With r2SCAN meta-GGA, we obtain for W4MoN5 (P-6m2) an atomic volume of 10.2 A^3/atom.
Calculations on Fe6GaTl (P4/mmm) with HSE06 hybrid DFT yield a magnetic moment of 2.06 μB/atom.
Calculations on Pb2GeI6 (R-3m) with r2SCAN+rVV10 yield a me* of 0.39 m0.
Calculations on C16H4Cl4N4 (P-1) (under 6 GPa) with rVV10 (remark: doubtful) yield a me* of 1.01 m0.
Calculations on BaBF5 (Pmn21) with SevenNet-0 (machine-learned potential) yield a G_VRH of 18.06 GPa, an E_VRH of 47.54 GPa, a Voigt-Reuss-Hill Poisson ratio ν_VRH of 0.316, an aggregate compressional wave velocity VP of 4.088 km s⁻¹, an aggregate shear-wave velocity VS of 2.120 km s⁻¹ and a Debye temperature ΘD from the average sound velocity of 290.7 K.
With DFT (PBEsol), we obtain for FeCo2Ga4 (I4/mmm) (biaxially strained by -1.2% in the (001) plane) a magnetic moment of 0.00 μB/atom.
Calculations on HfGe2 (hafnium digermanide) (I4/mmm) with WC (remark: doubtful: it includes the strain energy of another functional's geometry) yield a structural energy difference relative to the Cmcm form of 223.3 meV/atom.
Calculations on Ca4As2BrI (R-3m) with PET-MAD-S 1.6 (machine-learned potential) yield a ΔEf of -1.78 eV atom⁻¹.
Calculations on Sr2HfPtO6 (Fm-3m) with vdW-DF-C09 (remark: doubtful) yield a me* of 0.44 m0.
Calculations on AlB4NP4 (R3m) with r2SCAN meta-GGA yield a ΔEf of -0.15 eV atom⁻¹.
With HSE06+D3, we obtain for C8H8N4O2 (P21/c) (under 0.5 GPa) a calculated E_gap of 5.60 eV.
Calculations on CaAg6Ga2 (P4/mmm) with WC (remark: doubtful: the k-mesh, or the interpolation on it, may be too coarse) yield a density of states within about 0.2 eV of the Fermi energy of 0.285 states/eV per atom.
Calculations on BaHfPb2O6 (P4mm) with HSE06 hybrid DFT yield a calculated E_gap of 1.44 eV.
Calculations on NaCdI3 (R-3) with GLLB-SC (remark: doubtful) yield a mh* (harmonic average over directions) of 1.089 m0.
Calculations on BaLi2Ga (R-3m) with vdW-DF-C09 yield a Debye temperature ΘD from the average sound velocity of 188.8 K.
With r2SCAN+rVV10+SOC, we obtain for NbW3Ni4Ge4 (Pm) a density of states within about 0.4 eV of the Fermi energy of 0.430 states/eV per atom.
With HSE06 hybrid DFT, we obtain for Ba2LaTaO6 (R-3) an atomic volume of 16.1 A^3/atom.
With PET-MAD-S 1.6 (machine-learned potential), we obtain for Li2SnF6 (lithium hexafluorostannate) (R3) (lattice parameters set to Li2PbF6 values) a B0 of 27 GPa.
Calculations on BiSbO4 (bismuth antimonate) (I41/amd) with r2SCAN meta-GGA yield a C13 of 89.56 GPa, a C33 of 251.9 GPa, a C44 of 37.30 GPa, a Voigt-Reuss-Hill Poisson ratio ν_VRH of 0.361, an aggregate compressional wave velocity VP of 4.967 km s⁻¹ and an aggregate shear-wave velocity VS of 2.316 km s⁻¹.
With DFT (PBEsol), we obtain for RuCu4Ag4 (I4/mmm) (remark: without LO-TO splitting) an ω_max(Γ) of 219 cm^-1.
With DFT (PBEsol), we obtain for PbSnO3 (lead metastannate) (Pnma) (under 6 GPa) a ΔH relative to Fd-3m of -152.8 meV/atom.
With r2SCAN meta-GGA, we obtain for Ru7Co (Fm-3m) (remark: doubtful) a G_VRH of 200.9 GPa, an E_VRH of 499.8 GPa, a C44 of 249.9 GPa, a Voigt-Reuss-Hill Poisson ratio ν_VRH of 0.244, an aggregate compressional wave velocity VP of 7.005 km s⁻¹ and an aggregate shear-wave velocity VS of 4.078 km s⁻¹.
Calculations on KPrS2 (R-3m) with HSE06 hybrid DFT yield a maximum atom-resolved spin moment of 1.961 μB.
Calculations on rhombohedral Ba2BiTaO6 (under 6 GPa) with G0W0+BSE yield a median optical transition energy of 6.492 eV.